Simulation summary

Task: estimate the PBEsol result for S_Si in CaF2-type nickel disilicide (remark: not checked against measurements).
Answer: one third of the trace of the isotropic elastic dipole tensor, Tr(P)/3 (positive if the defect expands the lattice) 2.7 eV